Crystal; Case; Functional; Remark; Distance from the vacancy to the nearest Zr atom after relaxation [Å]; Distance from the vacancy to the nearest O atom after relaxation [Å]; Distance from the vacancy to the nearest Hf atom after relaxation [Å]; Optimised nearest-neighbour separation of the displaced oxygen from nitrogen [Å]; Optimised nearest-neighbour separation of the displaced oxygen from hafnium [Å]
zero-bias junction of FE Hf₀.₅Zr₀.₅O₂(001) (Pca2_1) with Hf-terminated HfN(111) on both sides; 8 cation planes thick, ordered alloy, rock-salt HfN strained to fit the film, abrupt single-domain model, polarization counted from cubic fluorite, polarized from bottom to top, with one O moved from the film's outermost layer into the electrode at the top interface, one per 79 Å², neutral cell; r2SCAN+rVV10; "not checked against measurements; the electrode is strained by up to 5.3%; the film became distorted at an interface"; 1.95; 2.25; 2.04; 2.16; 1.95